Calculated properties

transition-state theory on optB88-vdW//r2SCAN+rVV10 run on bare W(110), reaction HfCl4 → HfCl3* + Cl* at a full inhibitor layer of phenol (bound by phenol → C6H5O* + ½ H2; 2.7 per nm²), 1.48 nm² cell, gas at 10 Pa (remark: not checked against measurements; the product can fall back, so it assumes a further step that takes 1 s; with estimated vibrations) finished: log10(r_net / s⁻¹) per site at 150 °C, competing reactions neglected = -0.2, log10(r_net / s⁻¹) per site at 250 °C, competing reactions neglected = -2.8, log10(r_net / s⁻¹) per site at 350 °C, competing reactions neglected = -4.6
optB88-vdW//r2SCAN+rVV10 run on amorphous HfO2 with 6.7 OH per nm², reaction [C3H7O]* + Hf(NMe2)4 → NMe2* + [C3H7O]Hf(NMe2)3 (Hf(NMe2)4 = tetrakis(dimethylamido)hafnium) at a full inhibitor layer of isopropanol (bound by iPrOH + OH* → C3H7O* + H2O; 5.0 per nm²), less one molecule per cell,, 1.19 nm² cell (remark: not checked against measurements; an unconfirmed saddle; one patch of a glass that a learned potential made) finished: E_TS − E(separated reactants) = 1.97 eV, E_a from the adsorbed state = 2.92 eV
transition-state theory on rev-vdW-DF2//r2SCAN+rVV10 run on OCH3-functionalized α-cristobalite SiO2(101) (4.9 groups nm⁻²), RuO4 adsorbed, A = 1.63 nm² per cell (remark: not checked against measurements) finished: log10 of the molecular desorption rate constant in s⁻¹ at 150 °C = 12.6
transition-state theory on optB88-vdW//r2SCAN+rVV10 run on clean TiN(100) surface, reaction [C4H9S]* + SiH3(NSi2H6) → NSi2H6* + [C4H9S]SiH3 at a full inhibitor layer of butanethiol (bound by BuSH → C4H9S* + ½ H2; 5.6 per nm²), 1.78 nm² slab cell, gas phase at 10 Pa (remark: not checked against measurements; from a constrained structure, not a true saddle; the final products' energy is unknown; the reference layer relaxed to a lower form; with estimated vibrations) finished: log10(r_net / s⁻¹) per site at 150 °C, competing reactions neglected = -55.9, log10(r_net / s⁻¹) per site at 250 °C, competing reactions neglected = -45.9, log10(r_net / s⁻¹) per site at 350 °C, competing reactions neglected = -39.1
rev-vdW-DF2//r2SCAN+rVV10 run on clean Cu(111), reaction HfCp(NMe2)3 → Hf(C5H5)(NMe2)2* + NMe2* (HfCp(NMe2)3 = (cyclopentadienyl)tris(dimethylamido)hafnium) at a full inhibitor layer of octylphosphonic acid (bound by OctPO3H2 → PC8H18O3* + ½ H2; 5.4 per nm²), less one molecule per cell,, A = 1.48 nm² per cell (remark: not checked against measurements; a surface atom is drawn up, over an unknown barrier; from a constrained structure, not a true saddle; the inhibitors move aside, over an unknown barrier; the reference layer relaxed to a lower form) finished: E_TS − E(separated reactants) = 4.40 eV, E_a from the adsorbed state = 4.94 eV, change in transition-state energy on inhibition, inhibited minus uninhibited, most favourable site on each surface = 4.60 eV
transition-state theory on optB88-vdW//r2SCAN+rVV10 run on clean Ru(0001), reaction Si(OH)(OtBu)3 → C12H27O4Si* + H* (by O-H scission; Si(OH)(OtBu)3 = tris(tert-butoxy)(hydroxy)silane) at a full inhibitor layer of aniline (bound by aniline → C6H6N* + ½ H2; 1.9 per nm²), 1.57 nm² slab cell, gas phase at 10 Pa (remark: not checked against measurements; assumes that the H is carried off; with estimated vibrations) finished: log10(r_net / s⁻¹) per site at 150 °C, competing reactions neglected = 4.2, log10(r_net / s⁻¹) per site at 250 °C, competing reactions neglected = 4.2, log10(r_net / s⁻¹) per site at 350 °C, competing reactions neglected = 4.1
HSE06-D3(BJ)//r2SCAN+rVV10 with a ωB97M-V cluster correction run on (110)-oriented silicon terminated with one hydrogen per topmost surface atom, reaction Si-H* + RuCp2 → Si-Ru(C5H5)* + CpH (RuCp2 = bis(cyclopentadienyl)ruthenium), A = 1.25 nm² per cell (remark: not checked against measurements; other bonds change too) finished: net reaction energy with reactants and products at infinite separation = 1.32 eV
transition-state theory on r2SCAN+rVV10 run on clean Mo(110), reaction [C4H9S]* + Al(iBu)3 → iBu* + [C4H9S]Al(iBu)2 (Al(iBu)3 = triisobutylaluminium) at a full inhibitor layer of butanethiol (bound by BuSH → C4H9S* + ½ H2; 5.9 per nm²), 1.54 nm² slab cell, gas phase at 10 Pa (remark: not checked against measurements; an inhibitor lifts off the surface, over an unknown barrier; from a constrained structure, not a true saddle; the final products' energy is unknown; with estimated vibrations) finished: log10(r_net / s⁻¹) per site at 150 °C, competing reactions neglected = -72.6, log10(r_net / s⁻¹) per site at 250 °C, competing reactions neglected = -59.4, log10(r_net / s⁻¹) per site at 350 °C, competing reactions neglected = -50.4